Simulation summary

Compound, Case, Theory, Remark, Result
amorphous SiO2 with 4.1 F atoms/nm², "C atom (bonded to 3 H and O) of intact adsorbed Hf(MeCp)2Me(OMe), surface coverage 0.69 nm⁻²", PBEsol ΔSCF on r2SCAN+rVV10 geometries, "not checked against measurements; one small patch, and a learned potential made the glass; the surface is metastable, as it has a lower form; partly dissociated, with a bond stretched by over 18%", core-level C 1s binding-energy shift (relative to C bonded to 3 H and O in gaseous Hf(MeCp)2Me(OMe)) 0.38 eV
bare β-Ga2O3(010), "C atom (in C4H10AlO; bonded to H, O and 2 C) of reacted AlMe2(OiPr) (split into C4H10AlO (on Ga and O) and CH3 (on Ga)), coverage 0.73 per nm²", HSE06 ΔSCF on r2SCAN+rVV10 geometries, "not checked against measurements; the surface is metastable, as it has a lower form; other products may be lower", "ΔE_B(C 1s) relative to C bound to H, O and 2 C in the free Me2Al(OiPr) molecule 0.02 eV"
"Ru(0001), with a quarter layer of O in hcp hollows (2×2)", "C atom (bonded to N and 3 C; one of 2 alike) of intact adsorbed SiH2(NHtBu)2, coverage 0.57 per nm²", r2SCAN ΔSCF on r2SCAN+rVV10 geometries, "not checked against measurements; at best metastable, as a reacted form is lower", "core-level C 1s binding-energy shift (relative to C bonded to N and 3 C in gaseous SiH2(NHtBu)2, after adding the adsorbate-free surface's work function) -0.43 eV; initial-state part of the C 1s shift (relative to C bonded to N and 3 C in gaseous SiH2(NHtBu)2, after adding the adsorbate-free surface's work function) 1.07 eV; final-state (screening) part of the C 1s shift (relative to C bonded to N and 3 C in gaseous SiH2(NHtBu)2, after adding the adsorbate-free surface's work function) -1.50 eV"
clean W(110) surface, "C atom (bonded to 3 H and C) of intact adsorbed Pt(MeCp)Me3, surface coverage 0.88 nm⁻²", PBEsol ΔSCF on r2SCAN+rVV10 geometries, "not checked against measurements; partly dissociated, with a bond stretched by over 18%; at best metastable, as a reacted form is lower", "core-level C 1s binding-energy shift (relative to C bonded to 3 H and C in gaseous Pt(MeCp)Me3, after adding the adsorbate-free surface's work function) -1.09 eV"
α-aluminium oxide, "C(Al)-Hf(Al) pair, charge +2, atom: C with 3 O at 1.30 Å, part of the defect", r2SCAN ΔSCF, "such values missed their lab check; less sure, as charge may have moved towards the hole", ΔE_B(C 1s) relative to C_Al (q = +1) 0.31 eV; final-state contribution to the C 1s core-level shift relative to C on the Al site in charge state +1 0.05 eV
clean Cu(111) surface, "C atom (bonded to 3 H and C; one of 2 alike) of intact adsorbed SiH3(NEt2), surface coverage 1.14 nm⁻²", RPBE ΔSCF on r2SCAN+rVV10 geometries, not checked against measurements; the hole is probably overscreened in this small cell, "core-level C 1s binding-energy shift (relative to C bonded to 3 H and C in gaseous SiH3(NEt2), after adding the adsorbate-free surface's work function) -0.96 eV"
nitrided SiO2 on the 4H-SiC{0001} faces, C atom (bonded to 2 H at 1.08 to 1.10 Å and 2 Si at 1.96 to 1.99 Å; bonded to the added H; 0.7 Å into the amorphous SiO2 from the interface at the Si face (0001) of 4H-SiC) at interstitial H (charge +1; 1.1 Å into the amorphous SiO2 from the interface at the Si face (0001) of 4H-SiC) in a stack, r2SCAN ΔSCF on HSE06 geometries, atoms' shifts narrowly missed their lab check; one small model of the interface; includes this model's interface dipole, C 1s BE shift (reference: mean peak position inside defect-free 4H-SiC) 0.98 eV
clean RuAl(110) slab, "C atom (bonded to H, 2 C and Ru; one of 4 alike) of intact adsorbed (benzene)(1,3-cyclohexadiene)ruthenium, surface coverage 1.00 nm⁻²", RPBE ΔSCF on r2SCAN+rVV10 geometries, "not checked against measurements; partly dissociated, with a bond stretched by over 18%; at best metastable, as a reacted form is lower", "core-level C 1s binding-energy shift (relative to C bonded to H, 2 C and Ru in gaseous Ru(C6H6)(chd), a weighted mean over 8 such atoms, after adding the adsorbate-free surface's work function) -1.13 eV"